ZnAg7 (Pmm2) / GFN1-xTB (tight binding) (remark: doubtful: it relaxed to a cell whose proportions differ from the given one's by over 8%) / volume 19 Å3/atom
WMoSe2Te2 (P-6m2), -1.2% (0001) biaxial strain / HSE06@PBE / calculated VBM–CBM gap 1.1 eV
NaInSe2 (R-3m), +2.4% uniaxial strain along [1-100], other dimensions held / LDA / calculated direct band gap 0.952 eV
Mg2Cd2S3Se (Cmmm), -2% (010) biaxial strain / PBEsol+D3(BJ) / volume 18 Å3/atom